First-principles data

crystal, symmetry, case, theory, remark, result
amorphous InGaZnO4 with a low mass density of 5.53 g cm⁻³, -, "O atom (of a hydroxyl; neighbours Zn at 1.96 Å (which has 5 O), Ga at 2.10 Å (5 O), Zn at 2.40 Å (5 O); H at 0.973 Å; 0.97 Å from the defect) at interstitial H (charge +1; as a hydroxyl; nearest metals Zn at 2.4 Å, Ga at 2.7 Å, Zn at 2.8 Å, Ga at 2.8 Å and Zn at 2.9 Å)", HSE06 on r²SCAN geometries, such values missed their lab check; a learned potential made the glass, ¹⁷O NMR quadrupolar coupling parameter C_Q -6.72 MHz; η (EFG) 0.79
HfZrO4, Pc, "Sr on Hf's site next to Sr on Hf's site, polar orthorhombic phase, Hf and Zr in alternate (001) planes, charge -1, spin 1/2, about C1 symmetry, nucleus: Hf with 7 O at 2.03 to 2.22 Å, 2.11 Å from the atom with the most spin", r²SCAN on HSE06 geometries, this charge is never the stable one, Voronoi spin population of the atom -0.012 electrons
a-InGaO (In:Ga = 3:1), -, "Ga atom (bonded to 4 O; 3.91 Å from the defect) at an O vacancy with one H 2.6 Å away (charge -1; as H on metal; the missing O was bonded to 3 In; the metals nearest to the vacant site are In at 1.6 Å, In at 2.2 Å, In at 2.5 Å, In at 2.8 Å and Ga at 3.0 Å)", HSE06 on r²SCAN geometries, "such values missed their lab check; a learned potential made the glass; it may ionize in a larger cell; metals trap two of the electrons, and in HSE06 such forms are almost never as stable as charge +1", ⁷¹Ga quadrupolar coupling constant C_Q 10.8 MHz
"Ag(111) surface, no adsorbates or surface termination groups", -, "reaction H2 → H* + H* (dissociative adsorption), A = 1.15 nm² per surface cell", RPBE//r²SCAN+rVV10, not checked against measurements, "adsorption energy prior to reaction, negative for binding 0.04 eV; ΔE_rxn from the separated reactants to the product 0.98 eV; E(product, best site found) − E(separated reactants) 0.66 eV"
P on Si's site near the interface of SiO2 on the polar faces of 4H-SiC, -, "2.3 Å into the amorphous SiO2 from interface 2, the C face, (000-1), of 4H-SiC against SiO2, at a site bonded to 1 C + 3 O", HISS, one site in one model; its depth differs with its charge; the same calculation in HSE06 missed its lab check, Fermi level above the 4H-SiC VBM at which charge states +1 and -1 have equal formation energy 3.59 eV
clean TiN(100), -, "C atom (in C12H29N3Ta; bonded to N and 3 C) of the adsorbed product of the step Ta(NtBu)(NEt2)3 → Ta(NtBu)(NEt2)2* + NEt2*, coverage 0.86 × 10¹⁴ cm⁻²", RPBE ΔSCF on r²SCAN+rVV10 geometries, "its lab check passed, but had no case like this; the product may have lower forms; the hole is probably overscreened in this small cell", "E_B(C 1s) (E_F = 0, calibrated to one experimental line) 287.04 eV"
ZB AlN containing 12.5% gallium and 12.5% gadolinium (cation basis), -, "zero stress, one Al36Ga6Gd6N48 special quasirandom structure (SQS)", HSE06 on r²SCAN+rVV10 geometries, not checked against measurements; 4f levels left out, "highest occupied level relative to that of the wurtzite phase, aligned at the anions -0.06 eV; ΔE_c relative to wurtzite (anion-aligned) -0.27 eV"
α-Al2O3, -, "Ag in an interstitial position (Ag_i), charge 0, spin 1/2, about C3 symmetry, nucleus: Al with 3 O at 1.78 Å and 1 Ag at 2.17 Å, with the most spin", r²SCAN on HSE06 geometries, this charge is never the stable one; the isotropic part lacks core polarization, ²⁷Al isotropic hyperfine coupling constant 1220 MHz; ²⁷Al anisotropic hyperfine constant b (A∥ = a + 2b) 34.7 MHz
the gas-phase protolysis Pt(CH2CHCH2)2 + HI → Pt(CH2CHCH2)I + CH3CHCH2, -, -, r²SCAN-D4//ωB97X-D3(BJ), the same calculation in ωB97M-V missed its lab check on transition metals' reaction enthalpies, Δ_rH(298 K) -53.1 kJ mol⁻¹
"bare Ge(100), with buckled dimers (p(2×2))", -, "surface Ge atom (bonded to 3 Ge, and to Si of the adsorbate; 0.5 Å below the adsorbate-free surface's top heavy atom; one of 2 alike) beside the adsorbed product of the step Si2Cl6 → SiCl3* + SiCl3* (SiCl3 = trichlorosilyl), coverage 0.78 per nm²", r²SCAN+rVV10, the product may have lower forms, minimum Ge–Ge bond length 2.47 Å; longest Ge–Ge bond 2.51 Å; Ge–Si(ads) bond length 2.37 Å
wurtzite BeO, "P6_3mc, hexagonal", "interstitial In (In_i) diffusion, path: the lowest for long-range travel, charge +1", r2SCAN, a rival form or path lies close; not checked against measurements, "migration barrier at a hydrostatic volumetric strain of -1.5% 2.498 eV; migration barrier at a hydrostatic volumetric strain of +1.5% 2.327 eV; migration energy at -2% biaxial strain in the (001) plane 2.349 eV; diffusion barrier for the most favourable orientation under uniaxial [100] loading, strain -1% 2.402 eV; diffusion barrier for the most favourable orientation under uniaxial [100] loading, strain +1% 2.419 eV"
"regular Si–O bond, near-interface, SiO2 on Si0.5Ge0.5(001), strained to Si", -, "0.8 Å into the amorphous SiO2 from interface 1, total charge 0, reaction: Si-O + H2 → Si-H + H-O", r2SCAN, one path at one site in one model; only H's modes are counted; not checked against measurements, "forward-barrier shift from zero-point motion with hydrogen 0.127 eV; zero-point energy contribution to the forward reaction barrier for deuterium 0.090 eV; zero-point energy correction to the reverse barrier for hydrogen -0.109 eV; ΔZPE‡_rev (D) -0.077 eV; ΔE_ZPE (reaction, H) 0.236 eV; zero-point energy correction to the reaction energy, with deuterium 0.167 eV"
diffusion of the O self-interstitial along the (001) twin boundary in monoclinic HfO2, -, q = -2, DD-PBE0, the same calculation in r2SCAN missed its lab check; no finite-size charge correction, migration barrier along [100] 1.09 eV; migration barrier along [010] 1.09 eV; excess migration barrier over bulk for the easiest direction 0.85 eV
amorphous In-Ga-Zn-O (In:Ga:Zn = 1:4:1), -, "Ga atom (bonded to 4 O at 1.80 to 1.90 Å) (the lower in coupling of 2 such), sample 8, generated by quenching, no defect introduced", LAK on r²SCAN geometries, such values missed their lab check; a learned potential made the glass, ⁷¹Ga quadrupolar coupling constant C_Q -18.9 MHz
pristine (10-10)-oriented slab of wurtzite-phase ZnO, -, "C atom (in CHO2; bonded to H and 2 O) of reacted HCOOH (split into CHO2 (on Zn) and H (on O)), coverage 0.75 × 10¹⁴ cm⁻²", r²SCAN+rVV10, other products may be lower, C-H bond distance 1.10 Å; smallest bond length d(C–O) 1.25 Å; longest C–O bond length 1.27 Å; height above the topmost non-hydrogen atom of the adsorbate-free surface 2.4 Å
reaction Rh(acac)(cod)* → Rh(cod)* + acac* on Rh(211) precovered with 1.1 acac per nm², -, "1.78 nm² cell, acac: acetylacetonate, cod: 1,5-cyclooctadiene", harmonic transition-state theory on r²SCAN+rVV10//rev-vdW-DF2, "the same calculation in rev-vdW-DF2 missed its lab check on clean surfaces' barriers; the barrier may be far too high, as the path may not begin at the reactant's lowest pose; the slab's lower magnetic state isn't used; may be too fast, as any rise to the separated fragments isn't counted", log₁₀ of the forward rate constant k_f (s⁻¹) at 200 °C -4.5; log₁₀ of the forward rate constant k_f (s⁻¹) at 300 °C -1.2; log₁₀ of the forward rate constant k_f (s⁻¹) at 400 °C 1.1; log10 of the unblocked reaction probability per gas-surface encounter at 300 °C (no blocking by the layer) 0.0
P-doped 2H-MoSe2 (P63/mmc) with 1% of Se sites substituted (3.2×10²⁰ cm⁻³), -, "bulk layered structure, superlattice of neutral dopant atoms, dopant-free r2SCAN+rVV10 cell parameters", r²SCAN on r²SCAN+rVV10 geometries, not checked against measurements, "SOC-induced change in E_VBM − E_F (undoped host, rigid-band approximation, same hole concentration) 0.001 eV"
BN, "F-43m, cubic", "primary knock-on nitrogen atom, single 32.6 eV recoil event, 4 B nearest neighbours, 184-atom supercell at 0 K, initial velocity ~3° from [111] and 68° from the vector to one of those neighbours, aimed to miss the B atom 4.7 Å ahead by 0.2 Å", PBEsol on r²SCAN geometries, not checked against measurements, trajectory's peak potential energy above that of the defect-free crystal 24.20 eV
clean GaN(10-10) surface, -, "ordered monolayer of the thiol C6H6S (R-SH → RS* + H*, R = phenyl, H* on a surface anion), 2-molecule cell, 4.06 molecules/nm²", rev-vdW-DF2, this kind of calculation missed its lab check, "height of the monolayer's topmost atom above that of the uncoated surface, excluding hydrogen atoms 5.6 Å"
"RhAl (CsCl prototype), Σ3 (112)[1-10] symmetric tilt grain boundary, Sn on Rh site", -, area per solute atom of 0.87 nm², RPBE, not checked against measurements, energy change on moving the solute from a substitutional site in bulk RhAl to the most stable segregation site -1.59 eV
Ta4N3, I4/mmm, "Pt on Ta's site, vacancy-ordered rock-salt structure, the lowest of the inequivalent sites", optB86b-vdW on r²SCAN geometries, not checked against measurements, solution energy of Pt relative to bulk Pt and bulk Ta 2.36 eV
"O-vacancy defect with NH added, near the a-La2O3/a-SiO2 heterointerface", -, at a depth of 0.5 Å in amorphous La2O3 from interface 1, HISS, one site in one model; not checked against measurements, "passivation energy relative to N2 and H2 molecular reservoirs (negative = exothermic), E_F at midgap of amorphous La2O3 -2.83 eV; passivation reaction energy using NH3 as the source and giving off H2 (negative for exothermic), with E_F at mid-gap of amorphous La2O3 -1.60 eV"
β-Si3N4(0001) with respective NH2 and NH surface densities of 6.0 and 6.0 nm⁻², -, "reaction N-H* + N-InMe2* → (N)2InMe* + CH4 (later ligand exchange; following N-H* + InMe3 → N-InMe2* + CH4; the grafted In is bonded to one N and two NH2 of the surface), in-plane supercell area of 1.50 nm²", rev-vdW-DF2//r²SCAN+rVV10, r2SCAN+rVV10 missed its lab check on barriers, "activation energy 1.22 eV; reverse activation barrier E_a,r with respect to the adsorbed products 1.64 eV"
(101) face of α-cristobalite (SiO2) bearing 4.9 single silanols (≡Si–OH) per square nanometre, -, "reaction Y-O-H* + AlMe3 → Y-O-AlMe2* + CH4 (next cycle's ligand exchange; following O-H* + YCp3 → O-Y(C5H5)2* + CpH and then O-Y(C5H5)2* + H2O → O-Y(C5H5)(OH)* + CpH and then O-Y(C5H5)(OH)* + H2O → O-Y(OH)2* + CpH; the grafted Y is bonded to three O and one OH of the surface), in-plane supercell area of 1.63 nm²", r²SCAN+rVV10, "a surface group had already gained or lost an atom, unlike in the equation; the starting fragment isn't quite the equation's", TS bond length of the new H-C bond 1.44 Å; TS bond length of the new Al-O bond 1.79 Å; TS bond length of the scissile O-H bond 1.24 Å; TS bond length of the scissile Al-C bond 2.15 Å; lower bound for the imaginary frequency ν‡ at the saddle point 1292 cm-1
"lutetium-doped ZrO2 in the polar Pca2_1 phase, Lu on 6.25% of cation sites with compensating V_O on 1.56% of O sites", -, "on a (001) polar-phase template at +2% epitaxial strain, in its own energetically favored orientation, one Zr30Lu2O63 quasirandom configuration", HSE06 on r²SCAN+rVV10 geometries, not checked against measurements, "energy of the highest filled state with respect to the polar Pca2_1 film's, with the anions as the alignment reference -0.02 eV; conduction band edge relative to that of the polar Pca21 film, with levels aligned at the anions 0.04 eV"
ordered In0.5Ga0.5As, -, "primary knock-on gallium atom, CuAu ordered zinc-blende supercell of 144 atoms at 0 K, atom with 4 As bonds kicked with 8.29 eV along [-0.75 1 0.93], 65° off the nearest bond direction, passing within 2.0 Å of the In atom 3.6 Å ahead, single trajectory", r²SCAN molecular dynamics, -, E_pot(t = 653.15 fs) − E_pot(perfect crystal) 5.82 eV
polar o-HfO2 co-doped on the cation sublattice with Si (3.12%) and Ce (3.12%), -, "fully relaxed, one Hf30SiCeO64 SQS, lowest unconstrained polarization switching pathway found for 32 f.u.", LDA, not checked against measurements; the saddle is unconfirmed, energy barrier for polarization reversal 29.1 meV per formula unit
monoclinic ZrO2, "P2_1/c, monoclinic", "Nb dopant on a Zr site adjacent to a N dopant on an O site (NbZr–NO), charge +1, spin 1/2, on the O site with 3 Zr at a mean 2.09 Å, about C1 symmetry, nucleus: Zr with 6 O at 2.03 to 2.27 Å and 1 N at 2.25 Å, 2.25 Å from the atom with the most spin", HSE06, hardly checked against measurements for such a metal; this charge is never the stable one; the isotropic part is numerically unsure by about 3 MHz; the isotropic part lacks core polarization, ⁹¹Zr principal hyperfine coupling constant of smallest magnitude 7.40 MHz; A(⁹¹Zr) principal value (middle in magnitude) 8.10 MHz; largest-magnitude principal value of the ⁹¹Zr hyperfine tensor 9.23 MHz
NbAl3, I4/mmm, "Sn on Al's site, the lowest of the inequivalent sites, rich limits set by the pure elements or spontaneous vacancies, ignoring other compounds", r2SCAN, not checked against measurements, "Sn impurity formation energy in the Nb-rich limit, referenced to bulk Sn 0.19 eV; Sn impurity formation energy in the Al-rich limit, referenced to bulk Sn 0.83 eV"
cubic La2O3, -, P in an interstitial position (P_i), HSE06, a lower state may be missing; r2SCAN misplaces the host's 4f levels; the host's gap may be too narrow; this method missed its lab check, (+1/+3) transition level above the valence band 3.16 eV; (+1/+3) transition level below the conduction band 1.79 eV; (-1/+1) transition level above the valence band 3.34 eV; (-1/+1) transition level below the conduction band 1.61 eV; (-3/-1) transition level above the valence band 3.63 eV; (-3/-1) transition level below the conduction band 1.32 eV
a-InGaO (In:Ga = 1:1), -, "O atom (bonded to 3 Ga; 3.24 Å from the defect) at an O vacancy holding one H (charge -1; as H on metal; the missing O was bonded to 3 In and 1 Ga; nearest metals In at 1.6 Å, Ga at 1.7 Å, In at 2.4 Å, In at 2.4 Å and Ga at 3.6 Å)", r2SCAN, "such values missed their lab check; a learned potential made the glass; metals trap two of the electrons, and in HSE06 such forms are almost never as stable as charge +1", ¹⁷O NMR quadrupolar coupling parameter C_Q 7.07 MHz; η (EFG) 0.11
V_Al near the SiO2/Al0.25Ga0.75N interface on the polar faces of Al0.25Ga0.75N, -, "3.1 Å deep in Al0.25Ga0.75N, measured from interface 1 (metal-polar (0001) face of Al0.25Ga0.75N against SiO2), 4 N neighbours", TASK, one site in one model; the defect moves or rebonds away from this site; not converged with the cell's size; an unsure charge correction; the same calculation in HSE06 missed its lab check, effective correlation energy U_eff at charge state +3 1.59 eV